Simulation summary

Crystal & Symmetry & System & Theory & Remark & Result \\
\hline
orthorhombic Si$_2$N$_2$O & Cmc2$_1$ & B dopant on a Si site paired with a N-on-O antisite defect (BSi–NO), charge -1, spin 1/2, about C1 symmetry, nucleus: N with 3 Si at 1.71 to 1.74 Å, 2.72 Å from the atom with the most spin & DD-PBE0 on HSE06 geometries & - & ¹⁴N isotropic hyperfine coupling constant 8.35 MHz; ¹⁴N anisotropic hyperfine constant b (A∥ = a + 2b) 1.95 MHz; C$_Q$(¹⁴N) -2.16 MHz; Voronoi spin population of the atom 0.033 electrons \\
a-SiO$_2$ with OH coverage of 4.1 nm⁻² & - & O atom (in a molecule with no bond to the surface; bonded to H and C; accepting 2 H bonds from O, donating an H bond to O) of intact adsorbed tBuOH, coverage 0.69 per nm² & r2SCAN ΔSCF on r2SCAN+rVV10 geometries & its lab check passed, but had no case like this; one small patch, and a learned potential made the glass; the surface is metastable, as it has a lower form & O 1s BE (vs. E$_{vac}$ of the adsorbate-free surface, one-point calibration to experiment) 538.72 eV; O 1s CLS relative to the substrate component 0.51 eV; initial-state component of the O 1s binding energy shift with respect to the substrate line 0.51 eV; final-state contribution to the O 1s core-level shift relative to the substrate peak 0.00 eV \\
α-Al$_2$O$_3$(0001)-supported Nb_2 cluster (bare support) & - & unreacted with the surface & GGA-PBEsol & the same calculation in r2SCAN+rVV10 missed its lab check & heaped or upright minus flat-lying energy difference 0.48 eV \\
bare tetragonal SrTiO3(001), SrO-ended & - & ordered monolayer of the sulfonic acid C4H10O3S (R-SO3H → RSO3* + H*, R = butyl, H* on a surface anion) & optB88-vdW on rev-vdW-DF2 geometries & not checked against measurements; a small difference, which magnifies errors & reaction energy per additional molecule as coverage goes from 2.20 to 3.30 nm⁻² (negative if favourable) -3.4 eV; reaction energy per additional molecule as coverage goes from 3.30 to 4.95 nm⁻² (negative if favourable) -2.2 eV \\
amorphous In-Zn-O with In:Zn = 5:1 & - & In atom (neighbours O at 2.08, 2.13, 2.15, 2.18 and 2.21 Å; H at 1.89 Å; nearest metal Zn at 3.13 Å; 1.89 Å from the defect) at an O vacancy with one H 4.1 Å away (charge +1; as H on metal; the missing O was bonded to 4 In; the metals nearest to the vacant site are In at 2.2 Å, In at 2.3 Å, In at 2.5 Å, In at 2.7 Å and Zn at 2.9 Å) & r2SCAN ΔSCF & not checked against measurements; a learned potential made the glass; without the cell's charged background, about 0.2 eV higher per unit of positive charge & In 3d BE shift vs. mean In BE of the defect-free film -0.24 eV \\
the reaction Al(N(CH3)2)2(Cp)* → Al(N(CH3)2)(Cp)* + N(CH3)2* on Al/Cu-terminated θ-CuAl2(101) & - & - & harmonic transition-state theory on rev-vdW-DF2 & this method missed its lab check on barriers; the surface itself rearranges & log10 of the forward rate coefficient in s⁻¹ at 200 °C 9.7; log10 of the forward rate coefficient in s⁻¹ at 300 °C 10.4; log10 of the forward rate coefficient in s⁻¹ at 400 °C 10.9 \\
the reaction Mo(CO)5* → Mo(CO)4* + CO* on Mo/N-terminated β-Mo2N(001) & - & - & optB88-vdW//rev-vdW-DF2 & this method puts whole depositions too far uphill; a bond is so stretched that an adsorbate may be little more than its pieces; a ligand is bound by another atom than usual & reaction energy for separately adsorbed reactants and products 0.00 eV \\
Co & P63/mmc & free-standing 0.79 nm thick (0001) film, 4 atomic layers, with 9.6 Cl atoms/nm² adsorbed in an ordered layer on the top face & GGA-PBEsol & - & adsorbate height h_Cl measured from the film's topmost atom 1.83 Å; closest contact distance from adsorbed chlorine to any cobalt atom 2.30 Å \\